Simulation summary

[r²SCAN with HSE06 band edges] tetragonal Cu2InBSe4 (I-4), Si replacing B, optimal growth conditions for forming the defect: formation energy ΔEf with the Fermi level at the center of the bandgap = 0.74 eV
[r²SCAN+rVV10 with HSE06 band edges] stannite Ag2CdGeSe4 (I-42m), Er on Cd's site (remark: 4f levels left out): charge-state transition level (+1/0) referenced to the VBM = 0.86 eV, charge-state transition level (+1/0) under the CBM = 0.01 eV
[r²SCAN with HSE06 band edges] monoclinic HfO2 (P2_1/c), O vacancy defect, at (0.43, 0.17, 0.66) on a 4e lattice site (remark: further charges may be stable): PL band width W(300 K) for hole capture by the +1 state = 0.66 eV
[DFT (r2SCAN)] orthorhombic Hg(OH)F (001) surface (P2_12_12_1), top layer OHF, then Hg: directionally averaged tensile surface stress = 0.8 N/m
[r²SCAN with HSE06 band edges] Ca3Ti2O7 (Cmc21), interstitial Ti, in the growth that favours it most (remark: further charges may be stable): formation energy at the VBM for charge state +4 = -12.72 eV, formation energy at the VBM for charge state +3 = -8.82 eV
[DFT (r2SCAN)] AuCu3-type YIn3 (110) surface (Pm-3m), top layer a half-occupied layer of In, then YIn: surface relaxation Δz of the outer In atoms (relative to the slab center, outward positive) = -0.14 angstrom
[DFT (r2SCAN)] cubic Na3AlH6 (100) surface, top layer H, then 2 Na, from the bulk band edges: electron affinity χ = 1.59 eV
[DFT (r2SCAN)] Sr-hardystonite (Sr2ZnSi2O7), (100) facet, top layer O, then Sr: E_surf = 1.29 J/m²
[r²SCAN with HSE06 band edges] orthorhombic Ca2BiVO6 (Cmc2_1), Li replacing Ca, optimal growth conditions for forming the defect (remark: further charges may be stable): formation energy at the VBM for charge state +1 = 1.28 eV, formation energy at the VBM for charge state -1 = 2.34 eV
[r²SCAN with HSE06 band edges] triclinic Zr2ON2 (P1), N vacancy defect, position 1a, x/a = 0.49, y/b = 0.8, z/c = 0.52 (remark: further charges may be stable): charge-state transition level (+3/+2) referenced to the VBM = 1.51 eV, charge-state transition level (+3/+2) under the CBM = 1.14 eV, charge-state transition level (+2/+1) referenced to the VBM = 2.03 eV, charge-state transition level (+2/+1) under the CBM = 0.62 eV
[r²SCAN+U] Ba4MnSn3O12 (Im-3m), (211) surface, ending in half a plane of O over Ba2Sn2O2, from the bulk band edges: VBM depth below vacuum = 6.28 eV
[r²SCAN+rVV10] SrGa2Se4 (Cccm), (001) surface, ending in half a plane of Sr over Se: E_surf = 0.57 J/m²